First-principles data

Within r2SCAN meta-GGA, palladium at the coincidence-lattice interface of molybdenum (110) with the oxygen-terminated (0001) face of α-quartz SiO2 (most stable site, one solute atom per 1.19 nm², matched at 17:6 surface cells, rotated by 4.7°, SiO2 strained by -0.9% and -4.3%) (remark: an idealized interface, with no sites tried inside the SiO2; the partner has distorted) is found to have a shortest Pd-Mo distance from the solute of 2.62 Å, a shortest Pd-O distance from the solute of 3.14 Å, a shortest Pd-Si distance from the solute of 3.49 Å, a Bader charge of the Pd solute of -0.59 e and a Voronoi volume of the Pd solute of 17.1 Å³.